First-principles data

| Compound | Case | Functional | Remark | Monolayer thickness (top atom of the uncoated surface to top atom of the molecules, excluding H) [Å] |
|---|---|---|---|---|
| bare α-Al2O3(0001) | ordered monolayer of the phosphonic acid C12H27O3P (R-PO(OH)2 → RPO3H* + H*, R = dodecyl, H* on a surface anion), 2.56 molecules per nm², 1 per cell | rev-vdW-DF2 | this kind of calculation missed its lab check; protons moved, so the layer isn't quite the equation's product; includes a rearrangement of the surface | 10.5 |